We ran r2SCAN on BiGaRuO6 (P42nm) (at 600 K) and found that its cutoff frequency for 50% of the phonon heat transport is 69 1/cm and its cutoff frequency for 90% of the phonon heat transport is 192 1/cm.

When infinite-layer CuCaO2 (T/K = 300) is calculated with r2SCAN, the cutoff frequency for 50% of the phonon heat transport is 140 1/cm and the cutoff frequency for 90% of the phonon heat transport is 289 1/cm.

When CoCr2Se3S (Cm) (at 300 K) is calculated with r2SCAN, the cutoff frequency for 50% of the phonon heat transport is 61 1/cm and the cutoff frequency for 90% of the phonon heat transport is 131 1/cm.

When ordered Ga0.25Al0.75P (P-43m, #215) (T/K = 300) is calculated with r2SCAN, the cutoff frequency for 50% of the phonon heat transport is 78 1/cm and the cutoff frequency for 90% of the phonon heat transport is 191 1/cm.